Simulation summary

At the DFT-PBEsol level, Mo3AsP2 (R32) shows a calculated energy gap of 0.0 eV.
According to mBEEF, a (0001)-oriented film of La2Pt6Zn (about 12 Å thick (on the ordered crystal's own axes), with Ni for the outermost Pt) has a calculated energy gap of 0.0 eV.